{"formula": "2H-WS2", "case": "Mo-vacancy pair (Mo(W)–V(S)), 2H polytype, at the measured lattice, charge 0, atom: W with 5 S at 2.36 to 2.40 Å and 1 Mo at 3.03 Å, 2.4 Å from the defect", "xc": "HSE06 ΔSCF on r²SCAN geometries", "remark": "such values missed their lab check, which had only other elements", "W 4f core-level shift (CLS) referenced to the ideal bulk crystal [eV]": -0.06}
{"formula": "(0001) face of β-Si3N4 carrying 6.0 Si–H and 6.0 NH per nm²", "case": "etch step (*N)2(*NH)SiH + HF(g) + NH3(g) → (*N)2(*NH)SiF + H2(g) + NH3(g) (HF replacing H, with NH3 as the proton's relay), simulation cell of 1.50 nm²", "xc": "r²SCAN+rVV10", "remark": "the saddle covers only part of the step; charges from the smooth valence density", "transition-state Bader charge q of the reacting silicon atom [e]": 3.11, "transition-state Bader charge q of the reacting fluorine atom [e]": -0.87, "transition-state Bader charge q of the reacting nitrogen atom [e]": -1.24}
{"formula": "alpha-Al2O3", "sg": "R-3c", "case": "Zn on Al's site next to interstitial Cu, in its lowest form at each charge", "xc": "DD-r²SCAN", "remark": "not checked against measurements", "(0/+) donor level above the valence band [eV]": 4.58, "d(ET − EV)/dp, +1/0 level [meV/GPa]": 4, "shift per unit pressure of the (+1/0) trap depth measured from the conduction band edge, EC − ET [meV/GPa]": 46}
{"formula": "polar orthorhombic (Pca2_1) HfO2, Al on 3.12% of cation sites, Y on 3.12% of cation sites, compensating O vacancies on 1.56% of O sites", "case": "cell and ions relaxed to zero stress, single Hf30AlYO63 SQS cell", "xc": "DFT-LDA", "remark": "not checked against measurements", "average high-frequency dielectric constant ε∞": 5.05}